DFT results

Compound  System  Theory  Remark  net Rh loading per cycle at T = 400 °C [atoms/nm²]
rhodium thermal ALD on a Rh(111) substrate with [Rh(hfac)(CO)2] as precursor and O2 and H2 as first and second co-reactants  doses: 10 Pa for 2 s then 100 Pa for 10 s then 100 Pa for 10 s, with 5 s purges, hfac: hexafluoroacetylacetonate  a mean-field microkinetic model on RPBE//rev-vdW-DF2 (worse than guessing on published processes)  this model missed its lab check; depends on steps whose barriers are unknown; the model has no sink for the precursor's carbon, so any that stays limits growth; etching; that may be false, as this functional puts deposition too far uphill; the outcome rests on a by-product's vapour pressure, which is very unsure; etching may be this functional's error  -1.0